Computed values

When CrIrTe (space group Cmcm, #63) (pressurized to 6 GPa) is calculated with HSE06+D3(BJ), the V/N is 17.3 Å^3/atom.

When MnNi7 (space group P-6m2, #187) is calculated with PBEsol, the reflectance (589 nm) is 64.87 %, the RI at 589 nm is 2.691, the extinction coefficient at 589 nm is 4.125, the RI at 193 nm is 1.235 and the extinction coefficient at 193 nm is 1.936.